Calculated properties

SnGe13 [Cm, monoclinic], under biaxial strain of -2% in the (010) plane | GFN1-xTB (tight binding) | strain-induced change in total energy: 7.008 meV atom⁻¹ | average of the two in-plane principal stresses (tension taken as positive): -2.104 GPa
zinc-blende AlP [F-43m], +1.12% shear strain between [110] and [001] | DFT (LDA) | strain-induced change in total energy: 0.488 meV atom⁻¹ | shear stress: 0.689 GPa
open-framework silicon (Si24), [010] axis strained by -3.6%, remaining dimensions unchanged | Tersoff (force field) | strain-induced change in total energy: 14.43 meV atom⁻¹ | uniaxial stress (+ tensile, − compressive): -5.927 GPa
Ca3Ga2O5Cl2 [I4/mmm, tetragonal], -1% axial strain in the [110] direction | PBE+D3(BJ) | strain-induced change in total energy: 0.963 meV atom⁻¹ | uniaxial stress (+ tensile, − compressive): -2.074 GPa